First-principles data

Calculations on BiPS4 (P21/c) with r2SCAN+rVV10 yield an electric field gradient (EFG) Vzz at bismuth nuclei of -10.4 ×10²¹ V/m², a ηQ(Bi) of 0.59, a size of the Bi NMR quadrupolar coupling CQ of 106 MHz, a max. NQR freq. (Bi) of 17.1 MHz, an electric field gradient (EFG) Vzz at phosphorus nuclei of -1.45 ×10²¹ V/m² and a ηQ(P) of 0.69.

Calculations on CsUS3 (P63/mmc, no. 194) with r2SCAN+rVV10 yield an electric field gradient (EFG) Vzz at cesium nuclei of 5.68 ×10²¹ V/m², a ηQ(Cs) of 0.00, a size of the Cs NMR quadrupolar coupling CQ of 0.471 MHz, a max. NQR freq. (Cs) of 0.101 MHz, an electric field gradient (EFG) Vzz at sulfur nuclei of -0.24 ×10²¹ V/m² and a ηQ(S) of 0.10.

Calculations on ScZr2Ru (Immm, no. 71) with r²SCAN yield an electric field gradient (EFG) Vzz at scandium nuclei of -2.42 ×10²¹ V/m², a ηQ(Sc) of 0.87, a size of the Sc NMR quadrupolar coupling CQ of 12.9 MHz, a max. NQR freq. (Sc) of 2.53 MHz, an electric field gradient (EFG) Vzz at zirconium nuclei of 7.41 ×10²¹ V/m² and a ηQ(Zr) of 0.28.

Calculations on YFe3CoB (P6/mmm, no. 191) with r²SCAN yield an electric field gradient (EFG) Vzz at iron nuclei of -5.66 ×10²¹ V/m², a ηQ(Fe) of 0.80, an electric field gradient (EFG) Vzz at cobalt nuclei of -9.33 ×10²¹ V/m², a ηQ(Co) of 0.00, a size of the Co NMR quadrupolar coupling CQ of 94.7 MHz and a max. NQR freq. (Co) of 20.3 MHz.